DFT results

Q: What does hybrid DFT (HSE06) give for P21/c HfO₂ with 3.12% of the cations replaced by Si and 3.12% by Ce (zero stress, one Hf₃₀SiCeO₆₄ special quasirandom structure (SQS)) (remark: not checked against measurements)?
A: The mean optical permittivity is 4.27.

Q: What does hybrid DFT (HSE06) give for P42/nmc tetragonal ZrO₂ containing 3.12% lanthanum and 3.12% vanadium on the metal sites (zero stress, one Zr₃₀LaVO₆₄ special quasirandom structure (SQS)) (remark: not checked against measurements)?
A: The mean optical permittivity is 4.74.

Task: estimate the DFT (LDA) result for monoclinic (P21/c) Hf0.5Zr0.5O2 with Ta on 12.5% of the cation sites and N on 6.25% of the anion sites (stress-free, one quasi-random Hf14Zr14Ta4O60N4 cell) (remark: not checked against measurements).
Answer: mean optical permittivity 5.52

Task: estimate the DFT (PBEsol) result for Lu-doped tetragonal (P42/nmc) HfO₂ with Lu on 6.25% of cation sites and compensating vacancies on 1.56% of O sites (coherent with the (111) plane of the polar phase at -2% biaxial strain, in its own most stable orientation, one SQS supercell (Hf₃₀Lu₂O₆₃)) (remark: not checked against measurements; the tetragonal cell is distorted, and is tetragonal only on average).
Answer: mean optical permittivity 5.03

Task: estimate the DFT (LDA) result for monoclinic (P21/c) ZrO2 with Tm on 6.25% of the cation sites and compensating vacancies on 1.56% of the O sites (stress-free, one quasi-random Zr30Tm2O63 cell) (remark: not checked against measurements).
Answer: mean optical permittivity 5.21

Q: What does hybrid DFT (HSE06) give for polar orthorhombic (Pca21) Hf0.5Zr0.5O2 with Sc on 6.25% of the cation sites and Cl on 3.12% of the anion sites (stress-free, one quasi-random Hf15Zr15Sc2O62Cl2 cell) (remark: not checked against measurements)?
A: The mean optical permittivity is 4.57.

Q: What does DFT (PBEsol) give for polar orthorhombic (Pca21) Hf0.5Zr0.5O2 with Ba on 6.25% of the cation sites and W on 6.25% of the cation sites (stress-free, one quasi-random Hf14Zr14Ba2W2O64 cell) (remark: not checked against measurements)?
A: The mean optical permittivity is 5.46.

Task: estimate the DFT (r2SCAN) result for Mg- and Mo-codoped o-ZrO₂ (Pca2₁), Mg at 6.25% and Mo at 6.25% of the cation sublattice (zero stress, one Zr₂₈Mg₂Mo₂O₆₄ special quasirandom structure (SQS)) (remark: not checked against measurements).
Answer: mean optical permittivity 5.15

Task: estimate the r2SCAN+rVV10 result for tetragonal (P42/nmc) Hf0.5Zr0.5O2 with Al on 6.25% of the cation sites and F on 3.12% of the anion sites (stress-free, one quasi-random Hf15Zr15Al2O62F2 cell) (remark: not checked against measurements).
Answer: mean optical permittivity 4.76

Q: What does DFT (PBEsol) give for Sr- and W-codoped o-HfO₂ (Pca2₁), Sr at 3.12% and W at 3.12% of the cation sublattice (zero stress, one Hf₃₀SrWO₆₄ special quasirandom structure (SQS)) (remark: not checked against measurements)?
A: The mean optical permittivity is 5.20.

Q: What does DFT (LDA) give for Ge-doped polar orthorhombic Hf₀.₇₅Zr₀.₂₅O₂ (Pca2₁) with Ge on 6.25% of cation sites (zero stress, one Hf₂₃Zr₇Ge₂O₆₄ special quasirandom structure (SQS)) (remark: not checked against measurements)?
A: The mean optical permittivity is 5.20.

Task: estimate the r2SCAN+rVV10 result for cation–anion co-doped tetragonal ZrO₂ (P42/nmc) with Y on 3.12% of cation sites and H on 1.56% of anion sites (zero stress, one Zr₃₁YO₆₃H special quasirandom structure (SQS)) (remark: not checked against measurements).
Answer: mean optical permittivity 5.09